{"compound": "Al₃Ru₂", "space_group": "#139", "system": "bromine diffusing interstitially, along the fastest axis, parallel to the (001) plane, HBr and H₂ partial pressures of 1 bar each, dilute-solution approximation, compound formation neglected", "method": "r2SCAN + harmonic transition-state theory", "remark": "not checked against measurements; the small cell strains the interstitial, raising its energy; the small cell strains the saddle, raising its energy; reaching this path from the most stable site may cost more", "log₁₀ of the permeability Φ (atoms m⁻¹ s⁻¹) at 100 °C": -105.1, "log₁₀ of the permeability Φ (atoms m⁻¹ s⁻¹) at 400 °C": -50.8, "log₁₀ of the permeability Φ (atoms m⁻¹ s⁻¹) at 800 °C": -25.6}